Computed values

| compound | case | functional | remark | result |
|---|---|---|---|---|
| the reaction SiH2Br* → SiHBr* + H* on Mo/Si-terminated tetragonal MoSi2(110) | - | r2SCAN+rVV10//rev-vdW-DF2 | the same calculation in rev-vdW-DF2 missed its lab check; a lower path, on which other bonds change too, may exist; further bonds break past the saddle | activation energy from the adsorbed reactant 0.58 eV |
| elementary step RhCl(PF3)* → RhCl* + PF3* on Rh(111) at an O precoverage of 6.0 nm⁻² | surface cell area 1.01 nm² | rev-vdW-DF2 | this method missed its lab check on clean surfaces' barriers; the barrier may be too high, as the path starts above the reactants' lowest state; the layer rearranges into a higher form than its reference, and a lower one may exist; the barrier may be too low, as DFT didn't follow the whole path | activation energy from the adsorbed reactant 0.88 eV; activation energy of the reverse reaction from the separately adsorbed products 1.36 eV; change in transition-state energy from the clean surface, with both energies relative to the gas 1.32 eV |
| the reaction cyclo[CH(SiI3)CHCHCHCH]* → (Cp)* + SiI3* on Si-terminated CoSi2(111) | - | rev-vdW-DF2 | this method missed its lab check | activation energy from the adsorbed reactant 1.01 eV; apparent activation energy relative to the gas-phase reactant -0.13 eV |
| reaction BC* → B* + C* on Al-terminated γ-TiAl(110) | - | optB88-vdW//rev-vdW-DF2 | the same calculation in rev-vdW-DF2 missed its lab check | activation energy from the adsorbed reactant 1.22 eV |